DFT results

| crystal | case | functional | remark | harmonic wave number of the lowest-energy mode in the band [1/cm] | upper end of the band's harmonic frequency range [1/cm] | harmonic wavenumber for polarization perpendicular to the surface [1/cm] | harmonic wavenumber for an electric field parallel to the surface [1/cm] |
|---|---|---|---|---|---|---|---|
| hydroxylated (101) face of α-cristobalite SiO2 with 4.9 OH nm⁻² present as single silanols | band of the antisymmetric deformation of CH3 bonded to C (4 modes per cell) at the reacting site after the step O-H* + Ru(EtCp)(dmpd) → O-Ru(dmpd)* + EtCpH (dmpd = 2,4-dimethylpentadienyl), cell covering 1.6 square nanometres | r2SCAN+rVV10 | such values missed their lab check in r2SCAN+rVV10; the product may have lower forms | 1458 | 1479 | 1476 | 1468 |